Task: estimate the PBEsol at r2SCAN's lattice result for the vacancy–silicon complex (V_O–Si_Hf) in zircon-type hafnium orthosilicate (charge state -1, C1 symmetry).
Answer: interatomic distance d_Si–O from the defect Si, averaged over 3 adjacent O atoms 1.802 Å

Q: What does RPBE at r2SCAN's lattice give for the silicon–fluorine complex (Si_Y–F_O) in C-type yttria (charge state 0, C1 symmetry)?
A: The interatomic distance d_Si–O from the defect Si, averaged over 3 adjacent O atoms is 1.716 Å and the interatomic distance d_F–Y from the defect F, averaged over 2 adjacent Y atoms is 2.279 Å.

Q: What does HSE06 at r2SCAN's lattice give for the tantalum–silicon complex (Ta_Hf–Si_Hf) in ordered Hf₀.₅Zr₀.₅O₂ (No. 7) (polar o-phase, Hf/Zr on alternating (001) planes, q = -1, defect point group C1)?
A: The interatomic distance d_Si–O from the defect Si, averaged over 3 adjacent O atoms is 1.779 Å.

Q: What does DFT-r2SCAN give for the zirconium–silicon complex (Zr_Hf–Si_Hf) in o-hafnia (No. 29) (charge state -1, C1 symmetry)?
A: The interatomic distance d_Si–O from the defect Si, averaged over 3 adjacent O atoms is 1.692 Å and the total spin magnetic moment is 1 Bohr magnetons.